1. beta-Si₃N₄ [P6₃/m], substitutional phosphorus on the silicon site next to an oxygen interstitial, net spin 1 μB at charge -2 and 0 μB at charge -3, in a metastable form at charge -3: DD-r2SCAN (remark: one charge is never the lowest (negative U)) E(−3/−2) - E_VBM 5.41 eV, E_CBM - E(−3/−2) 1.54 eV
2. trigonal YOF, substitutional silver on the yttrium site: r2SCAN meta-GGA Bader charge on Ag for defect charge state q = +2 1.23 e, Bader charge on Ag for defect charge state q = -1 0.99 e, Bader charge on Ag for defect charge state q = -2 0.67 e, Bader charge on Ag for defect charge state q = -4 -0.47 e
3. hydroxylated monoclinic ZrO₂(1̄11) surface with a bridging OH density of 4.5 nm⁻², reaction O-Zr(C5H5)(NMe2)2* → O-ZrH(C5H5)(NMe2)* + MeN=CH2 (β-hydride elimination; following O-H* + ZrCp(NMe2)3 → O-Zr(C5H5)(NMe2)2* + HNMe2; the grafted Zr is bonded to two O of the surface), 1.33 nm² cell: HSE06-D3(BJ)//r2SCAN+rVV10 (remark: not checked against measurements) energy of reaction to the separated products 1.79 eV, energy of reaction to the adsorbed products (desorption not included) 0.90 eV, desorption energy of the gas-phase product 0.89 eV
4. Si₀.₅Ge₀.₅(100)-2×1:H (one per dimer atom) after H→Cl exchange at 3.3 per nm², recoil ejection of SiCl from the surface, kick along the outward normal to the group SiCl as a whole, which has 2 Si-Si and 1 Si-Ge bonds to the surface and whose Si lies 2.00 Å below the highest atom, 1.22 nm² cell at 0 K, one trajectory after a recoil of 9.558 eV: r2SCAN molecular dynamics peak force opposing SiCl ejection 4.48 eV/Å, vertical displacement of SiCl at maximum force 1.09 angstrom, polar ejection angle θ of SiCl at the moment of escape 26 degrees, lateral center-of-mass kinetic energy of SiCl upon detachment from the surface 0.24 eV, internal (rotational + vibrational) kinetic energy of the ejected SiCl as it comes clear 0.33 eV, Ek(slab) when the SiCl gets clear of the surface 0.80 eV
5. HF₂⁻-induced splitting of the Nb–N bond in the oxidized niobium nitride surface model NbO(OH)₂-NHNbO(OH)₂ under aqueous conditions, 3 further explicit waters, etchant at 1 mol/L, a path on which the metal first binds the new group: ωB97M-V/SMD//B3LYP-D4 (remark: this method missed its lab check; the vibrations don't confirm a saddle; the metal has fewer neighbors than in many solids, so may react far more easily than its film; the metal may hold too few waters; ωB97M-V's barriers on metals are below measured ones; forms with a further bridge, which can be much lower, were left out) gas-phase electronic energy term in the Gibbs free energy barrier ΔG‡ at 25 °C 73.5 kJ/mol, implicit solvation term in ΔG‡ (25 °C) -30.5 kJ/mol, ΔZPE term of the free-energy barrier ΔG‡ at 25 °C -6.8 kJ/mol, finite-temperature enthalpy correction to the Gibbs free energy barrier (without ZPVE) at 25 °C 0.3 kJ/mol, entropy correction (-TΔS) to the Gibbs activation energy at 25 °C -2.0 kJ/mol
6. Os/Rh(111) (single adatom): r2SCAN+rVV10 (remark: this method missed its lab check on metal adatoms; functionals disagree on its spin; the slab's magnetism may be an artefact) energy change on adsorbing an isolated atom on the surface (negative if bound) -5.417 eV
7. Sn substituting for Al at the Σ3 (111)[11̄0] symmetric tilt grain boundary in IrAl with the CsCl structure, one solute atom per 0.62 nm²: r2SCAN meta-GGA (remark: not checked against measurements) segregation energy at the most stable site, relative to a substitutional site in bulk IrAl (negative = favorable segregation) -2.63 eV
8. Si(110) with a monolayer of H (one on each outermost Si atom), etch step (*Si)Si(OH)3 + H2O(g) → *SiH + Si(OH)4(g) (H2O breaking the last Si-Si back bond; once the site has reacted with 2 H2O), 1.25 nm² cell: r2SCAN+rVV10 Si-O distance at the transition state (a bond that the reaction forms) 1.88 Å, Si-H distance at the transition state (a bond that the reaction forms) 3.48 Å, scissile O–H bond length in the transition structure 0.98 angstrom, TS bond distance of the Si–Si bond cleaved in the reaction 3.02 angstrom
9. amorphous phase of La₂O₃, reaction La-O + HBr → La-Br + H-O of one molecule with one La-O bond, at one 2.41 Å bond picked as typical, with the attacked La bonded to 6 O, and the leaving O to 4 La at angles of 95°, 98° and 110° to the bond: r2SCAN+rVV10 (remark: a learned potential made the glass) calculated zone-center band gap of the bare supercell before adding the molecule 3.77 eV
10. amorphous In-Ga-O with In:Ga = 1:1, O atom (bonded to 1 In and 2 Ga; 2.91 Å from the defect) at an O vacancy (charge +2; the missing O was bonded to 3 In and 1 Ga; nearest metals In at 2.4 Å, In at 2.5 Å, Ga at 2.7 Å, In at 2.7 Å and Ga at 3.2 Å): r2SCAN meta-GGA (remark: not checked against measurements; a learned potential made the glass; the structure isn't a minimum in HSE06; without the cell's charged background, about 0.2 eV higher per unit of positive charge; with the core hole its sign may differ) ΔEB(O 1s, initial state) with respect to the pristine-film O average 0.93 eV, O 1s binding energy shift in the initial-state approximation, relative to the same atom without the defect 0.28 eV
11. adsorbate-free AlN(101̄0), ordered monolayer of the amine C18H39N (R-NH2 → RNH2*, R = octadecyl), 3.24 molecules per nm², 1 per cell: optB88-vdW on rev-vdW-DF2 geometries (remark: this kind of calculation missed its lab check; such changes were mostly too negative; protons moved, so the layer isn't quite the equation's product) ΔWF upon coating (vacuum-level offset, band bending not included) -0.39 eV
12. amorphous phase of In-Ga-Zn-O with 1:1:2 cation stoichiometry, O atom (bonded to 1 Ga and 2 Zn; 3.43 Å from the defect) at an O vacancy with one H 4.3 Å away (charge -1; as H on metal; the missing O was bonded to 2 In and 2 Zn; the metals nearest to the vacant site are In at 1.7 Å, Zn at 1.9 Å, Zn at 2.0 Å, Zn at 2.6 Å and Zn at 3.3 Å): LAK on r2SCAN geometries (remark: such values missed their lab check; a learned potential made the glass; it may ionize in a larger cell; metals trap two of the electrons, and in HSE06 such forms are almost never as stable as charge +1; includes a lasting rearrangement of the glass) oxygen-17 quadrupolar coupling C_Q 3.92 MHz
13. reaction HI* → H* + I* on Ru(0001) precovered with 2.9 tmm per nm², 1.02 nm² cell, tmm: trimethylenemethane: harmonic transition-state theory on r2SCAN+rVV10//rev-vdW-DF2 (remark: the same calculation in rev-vdW-DF2 missed its lab check on clean surfaces' barriers) log10 kf(200 °C) in s⁻¹ 10.9, log10 kf(300 °C) in s⁻¹ 11.0, log10 kf(400 °C) in s⁻¹ 11.1, log10(k_rev/s⁻¹) at 300 °C, per site at unit coverages -10.5
14. gaseous SeMe(NHtBu), name: (tert-butylamido)(methyl)selenium: ωB97M-V//ωB97X-D3(BJ) (remark: not checked against measurements) vertical ionization potential 8.18 eV
15. amorphous phase of Hf₂Si₂O₅N₂, reaction Si-N + HBr → Si-Br + H-N of one molecule with one Si-N bond, at one 1.72 Å bond picked as typical, with the attacked Si bonded to 2 O and 2 N, and the leaving N to 3 Si at angles of 109° and 128° to the bond: r2SCAN+rVV10 (remark: this method missed its lab check on reaction energies; a learned potential made the glass; other bonds change too; the search is unsure in glasses with a metal; the molecule splits at another bond first; the attacked bond doesn't fully break) reaction free energy ΔG (T = 25 °C, p = 1 bar for each gas) 1.80 eV, reaction free energy ΔG (T = 400 °C, p = 1 bar for each gas) 2.42 eV, reaction free energy ΔG (T = 900 °C, p = 1 bar for each gas) 3.24 eV
16. amorphous phase of In-Ga-Zn-O with 3:2:1 cation stoichiometry, O atom (bonded to 2 In and 1 Ga; 2.78 Å from the defect) at an O vacancy holding one H (charge +1; as H on metal; the missing O was bonded to 1 In and 2 Ga; nearest metals Ga at 1.7 Å, Ga at 2.1 Å, In at 2.5 Å, Ga at 3.0 Å and Zn at 3.6 Å): r2SCAN meta-GGA (remark: such values missed their lab check; a learned potential made the glass) oxygen-17 quadrupolar coupling C_Q 5.55 MHz, quadrupole asymmetry parameter η 0.44
17. α-cristobalite SiO2(101) with 4.9 NH2 per nm², etch step (*O)3Si(NH2) + HF(g) → (*O)2SiF(NH2) + *OH (HF breaking the Si-O back bond), 1.63 nm² cell: HSE06-D3(BJ)//r2SCAN+rVV10 with a CCSD(T) cluster correction (remark: not checked against measurements; the surface is metastable, as it has a lower form) reactant adsorption energy (negative if bound) -0.63 eV, E_rxn (product minus isolated reactants) 0.29 eV
18. wurtzite GaN, substitutional beryllium on the gallium site next to substitutional scandium on the gallium site, charge 0, Cs symmetry, local vibrational mode: the 3rd highest of 5, in a phonon gap: r2SCAN meta-GGA (remark: its lab check passed, but had no case like this) harm. freq. 459 cm⁻¹
19. amorphous In-Ga-Zn oxide (In:Ga:Zn = 1:3:6), Ga atom (bonded to 4 O; 3.87 Å from the defect) at interstitial H (charge -1; as H on metal; nearest metals Zn at 1.7 Å, Ga at 1.7 Å, Zn at 2.5 Å, Zn at 2.9 Å and Zn at 3.1 Å): r2SCAN meta-GGA (remark: not checked against measurements; a learned potential made the glass; usually not the lowest form at this charge; without the cell's charged background, about 0.2 eV higher per unit of positive charge; with the core hole its sign may differ) ΔEB(Ga 1s, initial state) with respect to the pristine-film Ga average 0.09 eV, Ga 1s binding energy shift in the initial-state approximation, relative to the same atom without the defect 0.07 eV
20. H-decorated B_Si near the (001) Si–HfO₂ interface, 8.6 Å into the Si from interface 1, the upper (001) face of Si against HfO2: HSE06 hybrid DFT (remark: one site in one model; one charge is only metastable; this method missed its lab check) thermodynamic transition level ε(0/-1) relative to the Si valence band maximum 1.32 eV
21. bare β-Ga2O3(010), N atom (in C2H6N; bonded to 2 C, and to 2 Ga of the surface) of reacted SiMe2(NMe2)2 (split into C4H12NSi (on Ga and O) and C2H6N (on Ga)), coverage 0.73 per nm²: r2SCAN ΔSCF on r2SCAN+rVV10 geometries (remark: its lab check passed, but had no case like this; the surface is metastable, as it has a lower form; other products may be lower) N 1s BE (vs. E_vac of the adsorbate-free surface, one-point calibration to experiment) 404.98 eV
22. CH3C adsorbed on Al-terminated Ni2Al3(10-11): r2SCAN+rVV10//rev-vdW-DF2 (remark: the same calculation in rev-vdW-DF2 missed its lab check) formation energy referenced to gas-phase CH₄ and H₂ 1.01 eV
23. amorphous phase of In-Ga-Zn-O with 1:2:1 cation stoichiometry, In atom (with a share of the trapped electrons; neighbours O at 2.08, 2.17, 2.29 and 2.38 Å; nearest metal Ga at 2.71 Å; 4.93 Å from the defect) at interstitial H (charge -1; as a hydroxyl; nearest metals Ga at 2.4 Å, Ga at 2.5 Å, In at 3.1 Å, Ga at 3.3 Å and Ga at 3.3 Å): r2SCAN ΔSCF (remark: not checked against measurements; a learned potential made the glass; metals trap two of the electrons, and in HSE06 such forms are almost never as stable as charge +1; includes a lasting rearrangement of the glass; without the cell's charged background, about 0.2 eV higher per unit of positive charge) In 3d core-level shift (CLS) from the mean In binding energy in the pristine film -0.26 eV
24. C [Fd3̄m], lithium substitutional, charge -1, spin 1, about Cs symmetry, nucleus: Li with 6 C at 1.68 to 2.45 Å, part of the defect, 1.81 Å from the atom with the most spin: HSE06 hybrid DFT isotropic HFCC of ⁷Li -1.99 MHz, dipolar HFCC A_dip of ⁷Li (A∥ = A_iso + 2A_dip) -3.18 MHz, nuclear quadrupole coupling constant of lithium-7 0.64 MHz, η 0.15, Voronoi spin population of the atom 0.192 electrons, PAW-sphere s spin population of the atom 0.001 electrons